## an O vacancy near the interface of amorphous Al2O3 on amorphous SiO2, 1.2 Å into the amorphous Al2O3 from interface 1
HISS results
remark: one site in one model; a metastable level in HSE06; the glass itself may hold the carrier; the defect moves or rebonds away from this site; the same calculation in HSE06 missed its lab check
Et − Ev (0/-1), a-Al2O3: 6.19 eV
Et − Ev (-1/-2), a-Al2O3: 5.75 eV